| Crystal | Symmetry | Case | Theory | γ_surf [J m-2] |
|---|---|---|---|---|
| BRh6Ti2 (111) | Fm-3m | film thickness 4.5 Å | r²SCAN | 2.40 |